DFT results

compound & symmetry & case & functional & ionization energy [eV] \\
\hline
Sc$_2$Se$_3$ & R$\bar{3}$m, No. 166 & ultrathin sheet, 3 layers & r2SCAN+rVV10 & 6.6 \\
In$_4$NP$_3$(11$\bar{2}$0) slab & P3m1, No. 156 & 6.0 Å film & DFT-r2SCAN & 5.4 \\